Task: estimate the DFT (LDA) result for a (112̄0)-oriented YCoO₃ surface (R3̄c) (10.7 Å film).
Answer: IP 5.55 eV

Experimentally, AlN (wurtzite, P63mc) has an electron affinity of 1.9 eV (298 K).
Q: What does DFT (PBE) give for a (110)-oriented cubic AlN surface (F4̄3m) (7.7 Å film)?
A: The EA is 3.17 eV.

Q: What does DFT (PBEsol) give for a neutral nitrogen interstitial in ordered In₀.₅Ga₀.₅N (Cm) (36-atom cell)?
A: The largest displacement of a host atom is 0.566 Å.

Q: What does DFT (PBE) give for a (100)-oriented ordered Hf₀.₅Zr₀.₅O₂ surface (C2/m) (17.7 Å film) (remark: doubtful: the cells may differ in a second way, such as a distortion that only some of them made, so their differences needn't come from the stated change)?
A: The surface energy per unit area is 0.59 J/m².

Q: What does DFT (LDA) give for a bismuth dopant on a selenium site (next to 3 Nb) in NbWSe₄ (P6̄m2) (25% Bi)?
A: The average DOS within approximately ±0.4 eV of the Fermi level is 0.249 states/eV per atom.

Q: What does HSE06@PBE give for the (100) surface of HfO2 (Pca21) (7.8 Å film)?
A: The IP is 8.45 eV.

Q: What does SevenNet-0+D3(BJ) (machine-learned potential) give for a 2D sheet of ordered GaSe₀.₅S₀.₅ (P6₃mc) (3 layers)?
A: The cleavage energy E_cl is 0.31 J/m².

Task: estimate the DFT (r2SCAN) result for a titanium dopant on an yttrium site in Na₃CaYSe₄ (P4̄3m) (1 in 4).
Answer: net spin magnetic moment per cell 1.002 μB and maximum local spin moment 0.945 μB

Task: estimate the PBEsol+SOC result for a (001)-cut slab of Al (about 10 Å thick).
Answer: average DOS within approximately ±0.2 eV of the Fermi level 0.475 states/eV per atom

In experiments on WO3 (phase not stated), the band gap is 2.7 eV (indirect, approximate).
Q: What does hybrid DFT (HSE06) give for α-WO₃ (P4/nmm)?
A: The calculated E_gap is 1.67 eV.

Q: What does DFT (PBE) give for HfZrTi₂O₈ (P2)?
A: The calculated max. energy gap near E_F is 3.188 eV and the calculated E_LUMO − E_HOMO is 3.188 eV.

Q: What does PBEsol+D3(BJ) give for the neutral magnesium vacancy in ordered Mg₀.₅Zn₀.₅O (R3̄m) (64-atom cell) (remark: doubtful: the moment doesn't fit the electron count, so bands are partly filled on this k-mesh)?
A: The net spin magnetic moment per cell is 1.5 μB and the maximum local spin moment is 0.107 μB.

Task: estimate the DFT (PBE) result for a (101̄0)-oriented RuNi surface (R3̄m) (3.8 Å film).
Answer: electron work function 4.71 eV

Q: What does revPBE give for In substituting for Sn (site 1 of 4) in Sn4GeSi3 (R3m) (under +1% of biaxial strain in the (0001) plane, 25% In)?
A: The average DOS within approximately ±0.4 eV of the Fermi level is 0.246 states/eV per atom.

Task: estimate the PET-OMAD-S (machine-learned potential) result for a (112̄0)-oriented ordered In₀.₅Al₀.₅N surface (P3m1) (9.8 Å film).
Answer: surface energy per unit area 1.45 J/m²

Q: What does DFT (PBE) give for an antimony dopant on a silicon site (site 1 of 2) in ordered Ge₀.₂₅Si₀.₇₅O₂ (C2) (1 in 12)?
A: The net spin magnetic moment per cell is 1 μB and the maximum local spin moment is 0.218 μB.

Task: estimate the WC result for an iron dopant on a tungsten site (site 1 of 2) in Zr₂W₂C₃ (R3m) (1 in 8).
Answer: average DOS within approximately ±0.4 eV of the Fermi level 0.393 states/eV per atom, spin polarization P close to the Fermi level -7.70 %, net spin magnetic moment per cell 2.234 μB and maximum local spin moment 2.124 μB

Task: estimate the DFT (PBEsol) result for FeCoB₂ (I4̄m2).
Answer: average DOS within approximately ±0.2 eV of the Fermi level 0.556 states/eV per atom, spin polarization P close to the Fermi level -43.87 % and maximum local spin moment 1.431 μB

Task: estimate the PET-MAD-S 1.6 (machine-learned potential) result for Ga₄B₂Sb₅P (P1).
Answer: G_VRH 46.36 GPa, polycrystalline Young's modulus (Hill) 112.9 GPa, largest normal-mode wavenumber at the simulation cell's Brillouin-zone center 570.8 1/cm, enthalpy of mixing ΔH_mix from the Cc end members Ga₂BP₃ and Ga₂BSb₃ 56.30 meV/atom, ν_VRH 0.218 and Vickers hardness (empirical model) 7.001 GPa

Q: What does DFT (PBEsol) give for a strontium dopant on a calcium site in CaPd₂Ge₂ (I4/mmm) (1 in 5)?
A: The average DOS within approximately ±0.4 eV of the Fermi level is 0.521 states/eV per atom.

Task: estimate the DFT (PBEsol) result for InAl₂P₂As (P3m1).
Answer: hole conductivity effective mass (directional harmonic mean) 0.248 m_e, G_VRH 38.15 GPa, polycrystalline Young's modulus (Hill) 97.80 GPa, elastic modulus C11 133.1 GPa and elastic modulus C12 49.50 GPa

Task: estimate the DFT (PBEsol) result for ZrN (P63/mmc) (remark: doubtful).
Answer: mean Fermi velocity ⟨v_F⟩ 4.636 10⁵ m/s

In experiments on MgO (Fm-3m), the electron affinity is 1.2 eV.
Task: estimate the DFT (r2SCAN) result for a (110)-oriented MgO surface (F4̄3m) (11.4 Å film).
Answer: EA 2.21 eV

Q: What does DFT (PBEsol) give for the (100) surface of ZrTiO4 (Pmn21) (3.9 Å film)?
A: The surface energy per unit area is 0.45 J/m².